Relaxed structures from a DFT study of an O vacancy near the interface of amorphous La2O3 on amorphous SiO2

They can include metastable forms and reference structures, such as a clean host or a free molecule. Learned potentials proposed many of the starting structures, and made any amorphous part.

A periodic cell (La36O123Si35, charge +1, net moment 1 μB), relaxed in r2SCAN:
194
Lattice="11 0 0 0 11 0 0 0 26.0342" pbc="T T T"
La 4.798 10.662 0.032
Si 1.363 3.914 0.051
O 4.831 6.127 0.22
La 1.238 0.858 0.429
O 0.859 8.183 0.378
O 7.298 10.805 0.492
O 9.88 0.363 0.799
La 8.678 2.936 0.802
O 2.769 3.473 0.806
O 0.125 3.268 0.877
La 10.255 6.397 0.912
O 2.96 10.485 1.061
La 2.717 6.988 1.422
O 6.072 3.284 1.516
O 8.74 4.932 2.184
O 5.327 10.563 2.395
O 0.834 6.048 2.595
O 9.455 8.22 2.567
La 7.251 9.043 2.557
La 6.432 5.335 2.832
O 1.226 0.921 2.863
O 8.551 1.998 2.86
O 4.053 5.693 2.94
La 10.049 0.044 3.304
La 2.671 3.788 3.346
O 2.675 8.27 3.369
La 6.282 1.542 3.47
La 3.06 10.62 3.481
O 3.986 2.115 4.042
O 6.346 7.5 4.009
La 0.144 7.544 4.233
La 9.595 3.887 4.252
O 7.879 10.253 4.385
O 6.915 4.023 4.557
O 0.956 3.621 4.911
O 0.321 9.821 4.891
O 10.078 1.629 5.047
La 3.967 7.131 4.968
O 3.557 4.884 5.604
O 9.956 5.786 5.624
O 6.27 1.415 5.78
La 1.184 1.478 5.873
O 2.98 10.656 5.96
O 1.782 7.321 6.079
La 7.374 8.511 6.14
La 5.318 3.496 6.254
La 8.432 0.99 6.504
La 1.426 5.091 6.799
O 5.214 8.153 6.859
La 1.301 9.399 7.073
O 8.718 3.091 7.571
O 10.584 0.139 7.688
O 7.344 10.28 7.657
La 4.823 10.564 7.691
O 1.46 2.766 7.772
La 8.782 5.589 7.801
O 8.847 7.912 7.831
O 6.263 4.935 8.054
O 4.987 2.016 8.314
O 10.902 5.236 8.629
O 2.747 10.033 8.669
O 2.892 5.379 8.847
La 4.815 6.782 9.056
La 9.319 9.805 9.19
La 10.532 2.828 9.256
La 6.998 2.929 9.291
La 3.138 2.923 9.436
O 5.134 9.133 9.777
O 8.834 1.337 10.041
O 8.577 4.492 10.128
La 1.172 6.084 10.47
O 0.141 8.582 10.51
O 1.132 3.681 10.776
La 2.832 9.831 10.898
O 2.614 1.232 10.987
O 6.136 6.569 11.088
O 3.196 7.277 11.107
O 8.5 9.815 11.426
O 4.154 3.824 11.548
O 6.513 2.427 11.595
La 6.36 8.856 11.656
La 8.03 5.345 12.127
La 8.488 1.123 12.262
Si 5.373 3.196 12.439
O 4.853 10.566 12.404
La 1.978 2.605 12.643
O 10.666 6.262 12.656
La 10.291 8.75 12.669
La 4.243 6.117 12.794
O 10.991 1.442 12.995
O 1.573 9.684 13.093
O 8.862 3.362 13.215
O 5.998 4.467 13.213
O 1.964 5.091 13.205
O 8.181 7.581 13.32
O 4.607 2.1 13.415
Si 4.758 0.487 13.701
Si 0.582 5.637 13.843
O 5.677 7.728 13.859
O 9.514 10.67 14.037
Si 10.604 0.78 14.439
O 3.373 0.188 14.495
Si 2.071 10.205 14.525
O 6.146 0.337 14.577
Si 7.132 7.74 14.557
Si 9.47 3.49 14.696
O 10.787 4.468 14.661
O 0.948 6.839 14.934
O 0.902 0.136 15.205
O 9.942 2.041 15.285
O 3.537 6.387 15.426
O 2.5 8.912 15.419
O 7.386 9.133 15.351
O 8.293 4.115 15.638
O 7.414 6.586 15.665
Si 2.225 7.371 15.773
Si 6.739 10.505 15.855
O 5.652 4.764 16.175
Si 7.252 5.139 16.332
Si 4.251 5.436 16.597
O 7.865 0.349 16.653
O 5.483 10.221 16.838
O 3.118 4.329 16.943
O 2.093 7.31 17.39
O 1.02 2.872 17.729
O 7.636 5.162 17.923
O 4.499 6.413 17.866
Si 8.344 1.137 17.968
O 7.633 2.587 18.036
O 9.955 1.304 18.093
Si 2.391 3.588 18.183
Si 3.355 7.435 18.421
Si 5.19 9.905 18.388
O 3.923 8.926 18.501
O 3.439 2.479 18.696
Si 10.797 2.532 18.737
Si 8.185 3.913 18.792
O 9.805 3.815 18.857
O 6.525 9.223 19.053
O 4.821 0.286 19.151
O 7.909 0.398 19.328
O 1.93 4.62 19.358
Si 3.786 1.337 19.777
O 2.914 6.973 19.884
Si 7.507 10.04 20.063
O 0.386 2.17 20.218
O 2.453 0.552 20.258
O 7.641 3.94 20.311
Si 2.491 5.564 20.545
Si 10.514 9.47 20.514
O 8.865 9.32 20.591
O 4.437 2.135 21.041
Si 1.137 1.022 21.097
O 3.793 4.788 21.101
O 0.188 8.191 21.256
O 6.51 10.425 21.283
O 0.09 10.802 21.285
O 1.47 5.971 21.747
Si 4.433 3.53 21.858
Si 7.49 3.715 21.886
O 5.93 3.91 22.284
Si 1.238 7.511 22.274
O 2.749 8.185 22.279
O 7.935 2.24 22.425
O 1.705 1.579 22.517
O 8.35 4.82 22.69
Si 6.212 10.177 22.813
O 3.603 3.329 23.249
O 4.735 9.648 23.221
O 7.344 9.144 23.305
Si 3.781 8.355 23.487
O 6.287 0.545 23.665
O 4.801 7.112 23.739
Si 2.505 2.212 23.779
O 0.74 7.729 23.795
Si 7.519 1.614 23.87
O 8.682 7.022 24.103
Si 8.268 5.437 24.173
O 8.771 0.796 24.519
O 6.661 5.475 24.609
Si 7.958 8.37 24.556
O 1.391 2.996 24.674
O 3.378 1.328 24.824
O 0.92 10.301 24.752
O 6.981 2.682 24.921
O 2.994 8.596 24.895
Si 5.68 6.695 25.042
Si 1.258 8.779 24.98
O 9.147 4.799 25.312
O 9.018 9.234 25.388
O 6.64 7.97 25.519
La 4.919 3.634 25.723
Si 8.757 10.801 25.841
O 1.324 5.49 25.888

A periodic cell (La36O123Si35), relaxed in r2SCAN:
194
Lattice="11 0 0 0 11 0 0 0 26.0342" pbc="T T T"
La 4.979 10.496 0.04
Si 1.398 3.955 0.114
O 4.724 5.79 0.053
O 5.767 8.169 0.23
O 0.999 8.284 0.391
La 1.406 0.902 0.495
O 7.534 10.681 0.462
O 10.053 0.408 0.732
La 8.786 3.058 0.709
O 2.775 3.386 0.837
La 10.373 6.506 0.875
O 0.161 3.408 1.006
O 3.09 10.508 1.092
La 2.873 7.074 1.385
O 6.113 3.278 1.507
O 8.795 5.029 2.119
La 7.285 9.005 2.438
O 5.478 10.626 2.385
O 9.558 8.329 2.513
O 0.938 6.152 2.577
O 8.651 2.055 2.748
La 6.475 5.346 2.735
O 4.122 5.75 2.924
O 1.337 0.927 2.955
La 10.075 0.041 3.23
La 2.753 3.841 3.319
La 6.407 1.601 3.399
O 2.797 8.337 3.382
La 3.233 10.656 3.474
O 6.418 7.501 4.003
O 4.077 2.188 4.07
La 9.675 3.922 4.142
La 0.204 7.585 4.209
O 7.958 10.281 4.34
O 6.966 4.035 4.484
O 1.008 3.666 4.838
O 0.288 9.851 4.918
O 10.109 1.67 4.983
La 4.036 7.15 4.959
O 3.592 4.909 5.586
O 10.007 5.789 5.589
O 6.344 1.435 5.737
La 1.245 1.49 5.722
O 3.007 10.685 5.974
O 1.816 7.348 6.068
La 7.442 8.526 6.052
La 5.353 3.473 6.176
La 8.481 0.975 6.432
La 1.452 5.103 6.747
O 5.285 8.17 6.838
La 1.302 9.425 7.055
O 8.741 3.071 7.57
O 7.385 10.282 7.625
O 10.598 0.197 7.744
O 1.525 2.752 7.677
La 4.867 10.521 7.698
La 8.812 5.581 7.754
O 8.905 7.91 7.776
O 6.277 4.938 8.032
O 5.02 1.999 8.286
O 10.916 5.188 8.581
O 2.807 9.867 8.654
O 2.903 5.366 8.839
La 4.837 6.771 9.03
La 10.583 2.715 9.126
La 9.296 9.799 9.164
La 7.021 2.938 9.256
La 3.165 2.908 9.367
O 5.197 9.09 9.775
O 8.862 1.327 10.036
O 8.541 4.532 10.126
La 1.157 6.021 10.431
O 0.149 8.582 10.515
O 1.125 3.631 10.71
O 2.582 1.178 10.892
La 2.772 9.761 10.881
O 6.104 6.543 11.114
O 3.174 7.243 11.118
O 8.472 9.784 11.407
O 4.132 3.772 11.528
O 6.493 2.376 11.565
La 6.332 8.829 11.689
La 8.011 5.325 12.126
La 8.494 1.113 12.227
Si 5.353 3.14 12.414
O 4.761 10.491 12.423
La 1.96 2.547 12.56
O 10.613 6.22 12.628
La 10.256 8.72 12.649
La 4.219 6.064 12.783
O 10.989 1.393 13.012
O 1.52 9.651 13.086
O 8.815 3.33 13.24
O 5.969 4.407 13.201
O 1.902 5.028 13.181
O 4.58 2.041 13.385
O 8.144 7.587 13.37
Si 4.682 0.432 13.706
Si 0.529 5.595 13.817
O 5.635 7.668 13.9
O 9.457 10.65 14.024
Si 10.565 0.736 14.447
O 3.28 0.185 14.493
Si 2.015 10.155 14.522
O 6.031 0.248 14.619
Si 7.087 7.704 14.604
Si 9.427 3.455 14.719
O 10.713 4.471 14.678
O 0.911 6.815 14.888
O 0.825 0.034 15.233
O 9.937 2.012 15.289
O 3.469 6.284 15.431
O 2.503 8.851 15.376
O 7.295 9.082 15.451
O 8.246 4.036 15.694
O 7.386 6.52 15.682
Si 2.188 7.317 15.742
Si 6.676 10.487 15.909
O 5.6 4.71 16.196
Si 7.203 5.079 16.362
O 7.82 0.418 16.579
Si 4.196 5.372 16.625
O 3.092 4.261 17.043
O 5.504 10.274 17.005
O 2.033 7.279 17.358
O 0.898 2.918 17.794
O 4.443 6.397 17.857
Si 8.269 1.122 17.954
O 7.555 5.115 17.958
O 9.869 1.327 18.074
O 7.515 2.54 18.171
Si 2.315 3.527 18.26
Si 3.287 7.414 18.397
O 3.851 8.904 18.476
Si 5.13 9.873 18.518
O 3.273 2.326 18.744
Si 10.687 2.521 18.797
Si 8.058 3.893 18.895
O 9.676 3.781 18.992
O 7.866 0.236 19.221
O 6.404 9.127 19.239
O 4.707 0.199 19.346
O 1.903 4.546 19.464
Si 3.635 1.258 19.9
O 2.828 6.958 19.853
Si 7.517 9.959 20.096
O 0.262 2.082 20.255
O 2.31 0.467 20.41
O 7.469 4.025 20.395
O 8.897 9.229 20.543
Si 2.491 5.559 20.576
O 4.284 2.146 21.104
O 3.851 4.844 21.081
Si 0.98 0.979 21.214
O 0.286 8.264 21.333
O 6.707 10.495 21.389
O 10.884 10.822 21.499
Si 10.129 9.382 21.644
O 1.502 5.98 21.798
Si 4.332 3.551 21.905
Si 7.382 3.801 21.988
Si 1.351 7.53 22.317
O 2.885 8.131 22.294
O 7.956 2.341 22.442
O 5.818 3.833 22.444
O 1.553 1.631 22.58
O 8.125 4.979 22.776
Si 6.338 10.178 22.898
O 3.4 3.444 23.226
O 4.824 9.682 23.175
Si 3.917 8.367 23.5
O 7.379 9.102 23.48
Si 8.987 8.76 23.638
O 6.382 0.569 23.737
Si 2.407 2.258 23.807
O 4.945 7.173 23.834
O 9.101 7.155 23.751
O 0.858 7.816 23.832
Si 7.589 1.678 23.887
Si 8.413 5.743 24.177
O 8.873 0.891 24.497
O 1.083 10.401 24.731
O 3.378 1.405 24.778
O 1.312 3.009 24.759
O 7.073 2.772 24.921
O 3.103 8.665 24.884
O 7.025 6.096 24.975
Si 1.404 8.884 24.997
O 9.391 9.355 25.102
O 9.337 4.978 25.214
Si 5.635 6.869 25.305
La 4.902 3.51 25.674
Si 8.959 10.799 25.759
O 1.458 5.526 25.926

A periodic cell (La36O123Si35, charge -1, net moment 1 μB), relaxed in r2SCAN:
194
Lattice="11 0 0 0 11 0 0 0 26.0342" pbc="T T T"
Si 1.416 3.958 0.123
O 4.744 5.781 0.052
La 4.964 10.511 0.053
O 5.753 8.173 0.23
O 1.022 8.294 0.403
O 7.525 10.674 0.446
La 1.392 0.916 0.512
O 10.046 0.402 0.735
La 8.798 3.069 0.74
O 2.784 3.368 0.843
La 10.393 6.51 0.922
O 0.177 3.408 1.006
O 3.084 10.552 1.099
La 2.903 7.082 1.426
O 6.153 3.259 1.488
O 8.816 5.004 2.167
La 7.242 8.985 2.426
O 5.479 10.638 2.367
O 9.508 8.286 2.491
O 0.953 6.229 2.634
O 8.657 2.03 2.748
La 6.47 5.33 2.733
O 4.111 5.682 2.929
O 1.315 0.935 2.951
La 10.073 0.003 3.244
O 3.062 8.377 3.336
La 6.423 1.579 3.404
La 2.703 3.796 3.358
La 3.224 10.685 3.508
O 6.439 7.458 3.989
O 4.099 2.174 4.055
La 9.579 3.839 4.255
La 0.011 7.503 4.298
O 7.936 10.233 4.333
O 6.941 4.002 4.463
O 0.948 3.609 4.876
O 0.3 9.776 4.859
O 10.046 1.578 5.013
La 4.04 7.111 4.967
O 3.559 4.839 5.583
O 9.938 5.728 5.622
O 6.385 1.429 5.729
La 1.179 1.42 5.828
O 1.783 7.288 5.98
La 7.475 8.534 6.024
O 2.94 10.694 6.008
La 5.339 3.441 6.165
La 8.475 0.956 6.533
La 1.438 5.067 6.745
O 5.285 8.146 6.82
La 1.192 9.307 7.062
O 9.315 8.078 7.423
O 8.755 3.143 7.498
O 7.361 10.204 7.647
O 10.653 0.21 7.688
O 1.5 2.765 7.713
La 4.814 10.433 7.712
La 8.837 5.699 7.83
O 6.268 4.949 8.037
O 4.994 1.982 8.25
O 10.909 5.23 8.586
O 2.784 9.614 8.61
O 2.885 5.362 8.828
La 4.812 6.769 9.036
La 10.546 2.777 9.147
La 7.01 2.95 9.2
La 9.318 9.737 9.166
La 3.167 2.914 9.36
O 5.178 9.072 9.765
O 8.829 1.321 9.927
O 8.599 4.417 10.111
La 1.152 6.025 10.451
O 0.226 8.743 10.492
O 1.129 3.646 10.718
O 2.572 1.159 10.845
La 2.7 9.715 10.858
O 3.113 7.23 11.14
O 5.984 6.488 11.151
O 8.475 9.894 11.424
O 6.487 2.393 11.515
O 4.117 3.763 11.529
La 6.377 8.803 11.636
La 8.02 5.383 12.035
La 8.509 1.162 12.158
Si 5.361 3.143 12.395
O 4.781 10.457 12.406
La 1.986 2.53 12.543
O 10.656 6.24 12.636
La 10.214 8.735 12.609
La 4.226 6.061 12.792
O 10.989 1.418 12.986
O 1.492 9.629 13.092
O 8.82 3.389 13.217
O 5.973 4.398 13.196
O 1.904 4.989 13.238
O 4.601 2.02 13.353
O 8.147 7.595 13.39
Si 4.683 0.41 13.674
Si 0.537 5.602 13.84
O 5.635 7.686 13.905
O 9.44 10.683 14.003
O 3.26 0.195 14.443
Si 10.551 0.763 14.418
Si 1.994 10.167 14.509
O 5.998 0.234 14.635
Si 7.082 7.713 14.611
Si 9.409 3.489 14.702
O 10.678 4.524 14.717
O 0.925 6.826 14.909
O 0.814 0.067 15.211
O 9.93 2.043 15.261
O 2.491 8.887 15.4
O 3.48 6.321 15.455
O 7.299 9.085 15.473
O 8.22 4.027 15.698
O 7.372 6.531 15.7
Si 2.191 7.348 15.754
Si 6.671 10.49 15.911
O 5.588 4.718 16.211
Si 7.193 5.084 16.361
O 7.81 0.445 16.562
Si 4.194 5.398 16.639
O 5.522 10.271 17.036
O 3.085 4.29 17.06
O 2.036 7.306 17.374
O 0.903 2.931 17.8
Si 8.271 1.127 17.94
O 4.445 6.413 17.881
O 7.547 5.113 17.962
O 9.87 1.343 18.056
O 7.51 2.534 18.2
Si 2.318 3.539 18.269
Si 3.286 7.43 18.413
O 3.852 8.918 18.509
Si 5.138 9.878 18.544
O 3.281 2.335 18.74
Si 10.685 2.53 18.791
Si 8.055 3.897 18.9
O 9.675 3.79 18.99
O 7.893 0.206 19.191
O 6.398 9.125 19.283
O 4.719 0.212 19.363
O 1.907 4.54 19.489
Si 3.643 1.274 19.903
O 2.815 6.964 19.863
Si 7.534 9.962 20.105
O 0.254 2.084 20.249
O 2.315 0.485 20.411
O 7.479 4.038 20.406
Si 2.497 5.565 20.59
O 8.91 9.224 20.55
O 4.29 2.167 21.101
O 3.868 4.866 21.086
Si 0.982 0.991 21.214
O 0.295 8.267 21.346
O 6.752 10.538 21.397
O 10.895 10.826 21.495
Si 10.14 9.387 21.654
O 1.509 5.981 21.816
Si 4.342 3.568 21.91
Si 7.394 3.804 21.998
Si 1.359 7.534 22.332
O 2.89 8.137 22.294
O 7.963 2.339 22.441
O 5.828 3.842 22.449
O 1.551 1.65 22.577
O 8.143 4.973 22.792
Si 6.352 10.196 22.896
O 4.839 9.685 23.136
O 3.401 3.459 23.221
Si 3.927 8.384 23.496
O 7.388 9.111 23.474
Si 8.995 8.765 23.64
O 6.381 0.581 23.742
O 9.111 7.16 23.72
Si 2.411 2.272 23.807
O 4.942 7.181 23.835
O 0.874 7.818 23.846
Si 7.6 1.681 23.892
Si 8.428 5.757 24.184
O 8.879 0.875 24.485
O 1.076 10.407 24.731
O 3.383 1.411 24.764
O 1.322 3.031 24.756
O 7.097 2.784 24.918
O 3.118 8.701 24.877
O 7.037 6.125 24.965
Si 1.415 8.896 25.01
O 9.394 9.346 25.107
O 9.347 5.007 25.235
Si 5.636 6.873 25.305
La 4.913 3.496 25.695
Si 8.956 10.794 25.761
O 1.478 5.531 25.961

A periodic cell (La36O123Si35, charge +1, net moment 1 μB), relaxed in r2SCAN:
194
Lattice="11 0 0 0 11 0 0 0 26.0342" pbc="T T T"
La 4.987 10.47 0.023
O 4.787 5.777 0.104
Si 1.424 3.94 0.158
O 5.83 8.16 0.234
O 1.034 8.256 0.421
La 1.453 0.882 0.52
O 7.575 10.697 0.499
La 8.841 3.052 0.633
O 10.106 0.395 0.724
La 10.392 6.5 0.847
O 2.8 3.381 0.891
O 0.182 3.419 1.06
O 3.121 10.494 1.122
La 2.889 7 1.401
O 6.089 3.213 1.526
O 8.776 5.043 2.07
La 7.301 8.944 2.379
O 5.51 10.576 2.361
O 9.582 8.345 2.527
O 0.922 6.081 2.592
O 8.74 2.058 2.669
La 6.501 5.258 2.774
O 1.438 0.939 3.039
O 4.13 5.668 2.961
La 10.107 0.007 3.219
La 6.54 1.521 3.279
La 2.825 3.75 3.373
O 2.805 8.285 3.394
La 3.29 10.595 3.51
La 9.803 3.916 4.025
O 6.441 7.455 3.994
O 4.273 2.131 4.229
La 0.219 7.554 4.206
O 7.953 10.382 4.25
O 7.05 3.852 4.499
O 1.08 3.604 4.838
O 0.244 9.815 4.947
O 10.068 1.681 4.963
La 4.049 7.12 4.974
O 5.938 1.135 5.624
O 3.643 4.85 5.611
O 10.066 5.733 5.559
La 1.177 1.418 5.793
La 7.414 8.62 6.004
O 2.918 10.649 5.968
O 1.837 7.325 6.086
La 5.398 3.499 6.204
La 8.444 1.074 6.4
La 1.454 5.069 6.756
O 5.263 8.243 6.787
La 1.24 9.357 7.081
O 10.453 0.287 7.63
O 8.62 3.089 7.563
O 7.361 10.391 7.562
O 1.473 2.745 7.714
La 8.8 5.619 7.702
O 8.871 7.965 7.693
La 4.792 10.547 7.654
O 6.276 5.006 7.996
O 5.044 2.068 8.239
O 10.893 5.213 8.554
O 2.719 9.958 8.642
O 2.886 5.359 8.835
La 4.815 6.791 9.044
La 9.236 9.858 9.138
La 10.526 2.785 9.158
La 6.988 3.01 9.316
La 3.137 2.904 9.377
O 5.143 9.11 9.752
O 8.831 1.369 10.044
O 8.549 4.577 10.117
La 1.151 6.033 10.434
O 0.101 8.642 10.447
O 1.105 3.647 10.703
O 2.578 1.202 10.91
La 2.758 9.794 10.878
O 6.085 6.561 11.094
O 3.152 7.257 11.092
O 8.43 9.808 11.368
O 4.118 3.789 11.521
O 6.468 2.386 11.591
La 6.302 8.851 11.682
La 8.002 5.362 12.142
La 8.461 1.129 12.243
Si 5.328 3.162 12.429
O 4.759 10.526 12.416
La 1.939 2.57 12.581
O 10.599 6.254 12.623
La 10.233 8.749 12.61
La 4.198 6.087 12.79
O 10.978 1.397 12.997
O 1.886 5.062 13.147
O 1.502 9.645 13.066
O 8.802 3.353 13.221
O 5.949 4.438 13.197
O 8.122 7.619 13.35
O 4.549 2.07 13.4
Si 4.663 0.456 13.71
Si 0.517 5.619 13.809
O 5.62 7.687 13.882
O 9.437 10.656 13.996
Si 10.548 0.738 14.432
O 3.25 0.194 14.47
Si 1.995 10.151 14.507
O 6.007 0.273 14.63
O 10.716 4.468 14.646
Si 7.07 7.726 14.595
Si 9.418 3.467 14.703
O 0.903 6.815 14.895
O 0.801 0.025 15.215
O 9.914 2.016 15.265
O 3.461 6.285 15.432
O 2.496 8.851 15.357
O 7.271 9.103 15.439
O 8.244 4.058 15.675
O 7.375 6.533 15.659
Si 2.182 7.322 15.746
Si 6.657 10.505 15.917
O 5.598 4.722 16.194
Si 7.2 5.095 16.355
O 7.813 0.422 16.585
Si 4.192 5.376 16.631
O 3.091 4.261 17.048
O 5.49 10.287 17.015
O 2.033 7.296 17.361
O 0.9 2.919 17.803
O 7.561 5.128 17.948
O 4.437 6.402 17.861
Si 8.267 1.131 17.958
O 9.867 1.335 18.075
O 7.515 2.553 18.161
Si 2.319 3.525 18.267
Si 3.284 7.42 18.405
O 3.854 8.907 18.494
Si 5.131 9.879 18.531
O 3.278 2.325 18.751
Si 10.685 2.526 18.805
Si 8.057 3.903 18.889
O 9.675 3.788 18.998
O 7.864 0.256 19.235
O 6.416 9.136 19.235
O 4.711 0.2 19.369
O 1.911 4.541 19.475
Si 3.638 1.264 19.913
O 2.82 6.959 19.86
Si 7.527 9.965 20.096
O 0.258 2.089 20.266
O 2.312 0.478 20.431
O 7.46 4.026 20.39
O 8.913 9.241 20.544
Si 2.488 5.561 20.584
O 4.281 2.155 21.119
O 3.847 4.856 21.108
Si 0.981 0.991 21.227
O 0.307 8.278 21.357
O 6.715 10.478 21.399
O 10.888 10.834 21.523
Si 10.141 9.391 21.646
O 1.496 5.978 21.808
Si 4.333 3.558 21.919
Si 7.382 3.799 21.98
Si 1.362 7.525 22.335
O 2.906 8.104 22.322
O 7.952 2.336 22.441
O 5.822 3.837 22.457
O 1.549 1.641 22.603
O 8.14 4.972 22.767
Si 6.353 10.156 22.906
O 4.846 9.653 23.21
O 3.411 3.441 23.254
Si 3.943 8.331 23.523
O 7.396 9.084 23.493
Si 9.007 8.756 23.638
O 6.398 0.546 23.752
Si 2.415 2.254 23.825
O 9.131 7.152 23.759
Si 7.592 1.67 23.883
O 4.971 7.138 23.863
O 0.879 7.806 23.857
Si 8.447 5.733 24.161
O 8.885 0.909 24.518
O 3.392 1.401 24.799
O 1.331 2.989 24.811
O 1.132 10.382 24.774
O 7.072 2.766 24.918
O 3.137 8.629 24.917
O 7.07 6.073 24.987
Si 1.439 8.86 25.025
O 9.406 9.355 25.106
O 9.391 4.965 25.184
Si 5.684 6.849 25.324
La 4.912 3.501 25.656
Si 8.989 10.801 25.767
O 1.49 5.508 25.943

A periodic cell (La36O123Si35, charge +2), relaxed in r2SCAN:
194
Lattice="11 0 0 0 11 0 0 0 26.0342" pbc="T T T"
Si 1.421 3.981 0.05
O 4.635 5.806 0.141
O 5.744 8.181 0.206
O 0.914 8.266 0.378
O 10.068 0.447 0.726
La 1.527 1.093 0.717
La 8.77 2.922 0.799
O 2.78 3.392 0.801
O 0.174 3.441 0.941
La 10.331 6.318 0.964
O 3.208 10.716 1.329
O 6.156 3.301 1.45
La 2.842 7.01 1.494
O 6.228 10.808 1.717
O 8.814 4.919 2.278
La 7.332 8.865 2.441
O 9.527 8.13 2.454
La 6.433 5.315 2.742
O 0.969 6.139 2.667
O 8.582 1.977 2.838
O 1.216 1.093 2.956
O 4.064 5.639 2.987
La 10.008 0.051 3.302
La 6.282 1.591 3.364
La 2.614 3.77 3.438
O 3.067 8.363 3.372
La 2.846 10.629 3.775
O 3.972 2.047 3.989
O 6.393 7.457 3.999
La 0.051 7.503 4.265
La 9.479 3.859 4.354
O 7.998 10.09 4.369
O 6.855 3.985 4.478
O 0.562 9.835 4.689
O 0.852 3.638 4.989
La 4.036 7.048 5.008
O 9.995 1.551 5.076
O 3.5 4.768 5.63
O 9.847 5.852 5.636
O 6.303 1.388 5.684
La 1.056 1.495 6.036
O 1.774 7.291 5.979
La 7.402 8.506 6.104
La 5.314 3.436 6.239
O 2.879 10.777 6.211
La 8.367 0.997 6.575
La 1.387 5.114 6.836
O 5.23 8.176 6.851
La 1.278 9.296 7.121
O 8.686 3.148 7.554
O 10.626 0.08 7.654
O 7.305 10.26 7.668
La 8.732 5.653 7.849
O 8.943 7.973 7.812
La 4.83 10.471 7.821
O 1.379 2.831 7.864
O 6.221 4.943 8.063
O 4.985 2.009 8.306
O 10.857 5.314 8.667
O 2.818 9.383 8.696
O 2.845 5.447 8.873
La 4.743 6.883 9.119
La 9.292 9.823 9.232
La 10.478 2.937 9.348
La 6.952 2.984 9.313
La 3.135 2.991 9.427
O 5.246 9.169 9.824
O 8.809 1.352 10.025
O 8.55 4.517 10.176
La 1.154 6.145 10.508
O 0.154 8.669 10.585
O 1.125 3.737 10.799
O 2.528 1.214 10.859
La 2.694 9.791 10.944
O 6.103 6.599 11.158
O 3.184 7.306 11.193
O 8.471 9.828 11.468
O 6.471 2.403 11.606
O 4.123 3.814 11.556
La 6.322 8.882 11.77
La 7.988 5.378 12.192
La 8.468 1.149 12.271
O 4.7 10.528 12.444
Si 5.337 3.178 12.452
La 1.96 2.595 12.614
O 10.631 6.28 12.669
La 10.242 8.775 12.745
La 4.217 6.109 12.869
O 10.977 1.465 13.04
O 1.523 9.703 13.148
O 5.96 4.444 13.233
O 1.914 5.072 13.245
O 8.798 3.376 13.271
O 4.545 2.083 13.409
O 8.144 7.612 13.411
Si 4.674 0.472 13.729
Si 0.534 5.644 13.866
O 5.642 7.711 13.957
O 9.457 10.716 14.061
Si 10.563 0.808 14.483
O 3.302 0.221 14.561
O 6.084 0.306 14.563
Si 2.018 10.214 14.588
O 10.707 4.516 14.703
Si 7.098 7.752 14.657
Si 9.414 3.511 14.753
O 0.905 6.863 14.939
O 0.831 0.123 15.264
O 9.917 2.069 15.328
O 3.475 6.366 15.463
O 2.465 8.914 15.46
O 7.328 9.152 15.453
O 8.243 4.105 15.725
O 7.4 6.591 15.748
Si 2.175 7.37 15.802
Si 6.669 10.545 15.89
O 5.609 4.773 16.213
Si 7.207 5.143 16.411
Si 4.203 5.431 16.64
O 7.768 0.452 16.661
O 5.404 10.307 16.877
O 3.083 4.321 17.016
O 2.034 7.298 17.419
O 0.917 2.952 17.801
O 4.459 6.431 17.888
Si 8.244 1.184 18.014
O 7.559 5.18 18.007
O 9.852 1.367 18.125
O 7.514 2.617 18.189
Si 2.345 3.561 18.237
Si 3.304 7.442 18.435
Si 5.13 9.908 18.41
O 3.853 8.94 18.499
O 3.347 2.378 18.679
Si 10.7 2.57 18.803
Si 8.076 3.951 18.925
O 9.695 3.833 19.013
O 6.468 9.171 19.009
O 4.793 0.237 19.276
O 7.816 0.363 19.33
O 1.976 4.553 19.478
Si 3.734 1.311 19.821
O 2.889 6.971 19.904
Si 7.54 9.929 19.96
O 8.976 9.214 20.23
O 2.409 0.538 20.346
O 0.317 2.147 20.256
O 7.501 4.052 20.44
Si 2.551 5.558 20.597
O 4.402 2.171 21.037
Si 1.055 0.99 21.118
O 3.895 4.852 21.156
O 0.218 8.155 21.203
O 0.013 10.762 21.234
Si 10.178 9.388 21.31
O 6.757 10.156 21.357
O 1.541 5.969 21.817
Si 4.399 3.527 21.909
Si 7.427 3.778 22.019
Si 1.282 7.522 22.242
O 2.737 8.28 22.228
O 7.999 2.309 22.446
O 5.868 3.808 22.514
O 1.547 1.51 22.585
O 8.189 4.943 22.834
O 9.467 9.359 22.77
Si 6.321 9.983 22.858
O 4.736 9.774 23.122
O 3.462 3.316 23.221
Si 3.702 8.566 23.467
O 7.057 8.716 23.551
O 6.688 0.301 23.72
Si 2.398 2.196 23.786
O 0.749 7.819 23.758
Si 7.765 1.537 23.858
Si 8.631 8.621 23.919
O 4.54 7.297 23.987
O 9.008 7.09 24.159
Si 8.231 5.654 24.285
O 9.202 0.917 24.352
O 1.331 3.021 24.708
O 2.8 9.124 24.732
O 3.285 1.286 24.794
O 6.702 5.985 24.764
O 0.399 10.319 24.815
O 7.12 2.469 24.982
Si 1.169 8.843 24.967
Si 5.451 6.894 25.302
O 8.93 9.448 25.3
Si 9.883 10.782 25.317
O 9.012 4.877 25.418
La 4.98 3.55 25.637
O 1.436 5.554 25.897
La 4.888 10.538 25.999
